Computed values

formula, case, functional, length of the new Ge-N bond in the product [Å]
Ge(100)-(2×1) with H-Ge-Ge-H surface dimers, "reaction Ge-H* + Ti(NMe2)4 → Ge-NMe2* + TiH(NMe2)3 (ligand's swap with surface hydrogen), 1.28 nm² simulation cell", r2SCAN+rVV10, 1.86